[r²SCAN] plutonium sesquicarbide (Pu2C3) in I-43d: unscreened plasma energy of free electrons = 0.96 eV, lowest plasmon = 15.94 eV, sunlight absorbed by an opaque piece = 50 %, daylight through a 10 nm film = 36 %, mean interband ε2 from 800 to 2500 nm = 33
[r²SCAN] Co2NiCuN in P4/mmm: unscreened plasma energy of free electrons = 3.18 eV, least unscreened plasma energy over polarisations = 3.00 eV, lowest plasmon = 12.27 eV, plasmonic quality −ε1/ε2 at 633 nm = 0.01, sunlight absorbed by an opaque piece = 49 %, daylight through a 10 nm film = 32 %
[r²SCAN] SrAg3Al in Cmcm: unscreened plasma energy of free electrons = 4.13 eV, least unscreened plasma energy over polarisations = 3.22 eV, lowest plasmon = 8.12 eV, plasmonic quality −ε1/ε2 at 633 nm = 0.92, sunlight absorbed by an opaque piece = 29 %, daylight through a 10 nm film = 34 %
[r²SCAN] LaIr2Al3 in C2/m: unscreened plasma energy of free electrons = 3.46 eV, least unscreened plasma energy over polarisations = 2.02 eV, lowest plasmon = 15.41 eV, plasmonic quality −ε1/ε2 at 633 nm = 0.31, sunlight absorbed by an opaque piece = 38 %, daylight through a 10 nm film = 30 %